Crystal	Symmetry	Case	Functional	Remark	Result
amorphous In-Ga-Zn oxide (In:Ga:Zn = 2:3:1)	-	O atom (bonded to 1 In and 2 Ga at 1.84 to 2.15 Å) (the higher in coupling of 2 such), defect-free, quenched sample 7	r2SCAN with semicore states	such values missed their lab check; a learned potential made the glass	oxygen-17 quadrupolar coupling C_Q 4.60 MHz
a-InGaZnO$_4$ (cooling rate 270 K/ps)	-	O atom (bonded to 1 In, 1 Ga and 2 Zn; 3.06 Å from the defect) at an O vacancy with one H 4.0 Å away (charge +1; as H on metal; the missing O was bonded to 1 In and 2 Zn; the metals nearest to the vacant site are Zn at 1.8 Å, In at 2.2 Å, Zn at 2.3 Å, In at 2.8 Å and Ga at 3.1 Å)	HSE06 on r2SCAN geometries	such values missed their lab check; a learned potential made the glass; includes a lasting rearrangement of the glass	oxygen-17 quadrupolar coupling C_Q 2.28 MHz
copper	Fm$\bar{3}$m	pair of substitutional Zn and F atoms on the Cu sublattice, 108-site supercell, 3.94 Å apart, on lattice sites 3.57 Å apart, sharing no host neighbours	r2SCAN	-	shortest fluorine-copper distance 2.23 Å; off-centre shift of fluorine relative to its lattice site 0.41 Å
polar o-ZrO$_2$ co-doped on the cation sublattice with Zn (6.25%) and W (6.25%)	-	stress-free, one quasi-random Zr28Zn2W2O64 cell, single domain, axis 1 the long one and 3 along the polarization as counted from fluorite	LDA	not checked against measurements	elastic constant C$_{11}$ 364 GPa; elastic constant C$_{22}$ 369 GPa; elastic constant C$_{33}$ 359 GPa; elastic constant C$_{23}$ 129 GPa; elastic constant C$_{13}$ 117 GPa; elastic constant C$_{12}$ 150 GPa